Formula & Case & Method & Remark & Result \\
\hline
Be on Ru's site in amorphous Ru50Ti50 & mean over sites & PBEsol on r2SCAN geometries & not checked against measurements; a learned potential made the glass & energy of substitution with Be and Ru chemical potentials taken from the bulk elements 0.17 eV \\
TiN(100) surface with one N atom 4.3 Å below it replaced by Ni & - & rev-vdW-DF2 & this method missed its lab check on pure metals & substitution energy (Ni taken from ferromagnetic solid Ni, N returned to gaseous NH3 minus 3/2 H2) 4.55 eV \\
Ru in place of one Mo atom 0.1 Å below the Mo/Si-terminated tetragonal MoSi2(110) surface & - & r2SCAN+rVV10 on rescaled rev-vdW-DF2 geometries & the same calculation in rev-vdW-DF2 missed its lab check on pure metals & formation energy of substitutional Ru on the Mo site (referenced to the elemental solids) -1.17 eV; segregation energy relative to the equivalent site 4.6 Å below the surface (negative if this site is favored) -1.58 eV \\
Si/Ti-terminated C54-TiSi2(131) with one Si atom 4.6 Å below the surface replaced by Br & indices refer to a cell with a < b < c & RPBE on rescaled rev-vdW-DF2 geometries & the same calculation in rev-vdW-DF2 missed its lab check on pure metals & incorporation energy of Br in place of Si (Br supplied by gaseous HBr minus ½ H2, displaced atom going to crystalline Si) 2.40 eV \\
H-doped Al(111) (one substitutional H in the topmost layer) & H at the side of the vacancy, vacancy formation included & BEEF-vdW on rescaled rev-vdW-DF2 geometries & the same calculation in rev-vdW-DF2 missed its lab check on pure metals & defect formation energy of substitutional H at Al site, referenced to gaseous ½ H2 and elemental solid Al 0.54 eV; segregation energy relative to the equivalent site 4.7 Å below the surface (negative if this site is favored) -0.66 eV \\
δ-Ni2Si(100) slab in which one Si atom 0.6 Å below the Ni-terminated surface is replaced by Sc & b < a < c setting & RPBE on rescaled rev-vdW-DF2 geometries & the same calculation in rev-vdW-DF2 missed its lab check on pure metals; the clean slab may be magnetic & formation energy of substitutional Sc on the Si site (referenced to the elemental solids) 0.74 eV \\
Zr in place of one Si atom 4.4 Å below the Co/Si-terminated CoSi(100) surface & - & r2SCAN+rVV10 on rescaled rev-vdW-DF2 geometries & the same calculation in rev-vdW-DF2 missed its lab check on pure metals; the slab may have a lower magnetic state; the clean slab may be magnetic & formation energy of substitutional Zr on the Si site (referenced to the elemental solids) 1.68 eV \\
Sc-doped Ti(0001) (one substitutional Sc in the topmost layer) & - & rev-vdW-DF2 & this method missed its lab check on pure metals; magnetic, but relaxed without spin & formation energy of substitutional Sc on the Ti site (referenced to the elemental solids) -0.37 eV; segregation energy relative to the equivalent site 4.5 Å below the surface (negative if this site is favored) -0.57 eV \\